First-principles data

With DFT (PBEsol), we obtain for a sheet of HfSn2S6 a VBM depth below vacuum of 6.59 eV. Calculations on MgLa2Co2 (Cmmm) (spins alternating (001) planes) with DFT (PBEsol) yield a total magnetic moment per atom of 0.00 μB per atom.